## monoclinic HfO2 (P21/c), pair made of fluorine replacing oxygen and carbon replacing oxygen
DFT-HSE06 results
complex binding energy (isolated defects minus complex) for C(O)³⁺ + F(O)⁺ -> (C(O)–F(O))⁴⁺: -0.53 eV
complex binding energy (isolated defects minus complex) for C(O)⁺ + F(O)⁺ -> (C(O)–F(O))²⁺: 0.04 eV
complex binding energy (isolated defects minus complex) for C(O)²⁻ + F(O)⁺ -> (C(O)–F(O))⁻: 0.75 eV